Calculations on ErSCl (Pmmn) (at 600 K) with r2SCAN+rVV10 yield a median speed (heat carriers along the worst direction) of 0.99 km/s and a median lifetime (heat carriers along the worst direction) of 17 ps. Calculations on BaTl<sub>2</sub> (P6<sub>3</sub>/mmc, no. 194) with DFT-r2SCAN yield a plasma energy (a) of 1.9 eV and a plasma energy (c) of 1.3 eV. Calculations on BaAl2S4 (P4/nbm) (at 600 K) with r2SCAN+rVV10 yield a lattice thermal conductivity of 2.8 W/(m K), an isotopically pure lattice thermal conductivity of 2.8 W/(m K), a lattice thermal conductivity in 100 nm grains of 2.3 W/(m K), a lattice thermal diffusivity of 1.8 mm²/s, an isochoric heat capacity of 1.58 MJ/(m³ K) and a heat capacity weighted anharmonic linewidth percent of frequency of 3.2. Calculations on BaCoIrO<sub>6</sub> (P312, no. 149) with r2SCAN+U yield a volume of 14.1 Å³ per atom.